clean (100) surface of TiN, reaction [C4H3S]* + Mo(CO)6 → [C4H3S]Mo(CO)5* + CO at a full inhibitor layer of thiophene (bound by thiophene → C4H3S* + ½ H2; 3.9 per nm²), less one molecule per cell,, A = 1.78 nm², P = 10 Pa by transition-state theory on r2SCAN+rVV10 (remark: not checked against measurements; from a constrained structure, not a true saddle; with estimated vibrations) -> Ea(from adsorbed state, 250 °C) in the Arrhenius rate law 1.88 eV, log10(A / s⁻¹) for the reaction from the adsorbed state at 250 °C 13.1, log10 of the rate constant from the adsorbed state in s⁻¹ at 250 °C -5.0, log10 of the reactive uptake coefficient at 250 °C -13.2
bare W(110), reaction Ta(NtBu)(NMe2)3 → C10H26N4Ta* + H* (by C-H scission; Ta(NtBu)(NMe2)3 = (tert-butylimido)tris(dimethylamido)tantalum) at a full inhibitor layer of butanethiol (bound by BuSH → C4H9S* + ½ H2; 6.1 per nm²), less one molecule per cell,, 1.48 nm² cell, gas at 10 Pa by transition-state theory on rev-vdW-DF2//r2SCAN+rVV10 (remark: not checked against measurements; from a constrained structure, not a true saddle; the reference layer relaxed to a lower form; with estimated vibrations) -> Ea(from adsorbed state, 250 °C) in the Arrhenius rate law 3.09 eV, log10 of the rate constant from the adsorbed state in s⁻¹ at 250 °C -20.7, log10 of the reactive uptake coefficient at 250 °C -35.5
amorphous HfO2 with 6.7 OH/nm², reaction Hf(NMe2)4 → HfC8H24N4(H)* (in which the surface's O-H bond parts, with what it took from the surface in brackets; Hf(NMe2)4 = tetrakis(dimethylamido)hafnium) at a full inhibitor layer of 1-hexyne (bound by BuCCH + OH* → C6H9* + H2O; 5.0 per nm²), A = 1.19 nm², P = 10 Pa by transition-state theory on r2SCAN+rVV10 (remark: not checked against measurements; a higher saddle may lie on the way; an unconfirmed saddle; one patch of a glass that a learned potential made; the inhibitors move aside, over an unknown barrier; with estimated vibrations) -> Ea(from adsorbed state, 250 °C) in the Arrhenius rate law 2.70 eV, log10(A / s⁻¹) for the reaction from the adsorbed state at 250 °C 9.9, log10 of the rate constant from the adsorbed state in s⁻¹ at 250 °C -16.1, log10(r_fwd / s⁻¹) per site at 250 °C, reverse reaction neglected -27.6
amorphous SiO2 with 4.1 OH/nm², reaction O-H* + Ir(MeCp)(chd) → O-Ir(chd)* + MeCpH (Ir(MeCp)(chd) = (1,3-cyclohexadiene)(methylcyclopentadienyl)iridium) at a full inhibitor layer of (dimethylamino)trimethylsilane (bound by SiMe3(NMe2) + H* → SiC3H9* + C2H7N; 2.8 per nm²), less one molecule per cell,, A = 1.45 nm², P = 10 Pa by transition-state theory on HSE06-D3(BJ)//r2SCAN+rVV10 (remark: not checked against measurements; one patch of a glass that a learned potential made; the slab has a lower form; with estimated vibrations) -> Ea(from adsorbed state, 250 °C) in the Arrhenius rate law 2.10 eV, log10 of the rate constant from the adsorbed state in s⁻¹ at 250 °C -6.7, lg(k_rev/s⁻¹), T = 250 °C 8.3, log10 of the reactive uptake coefficient at 250 °C -18.4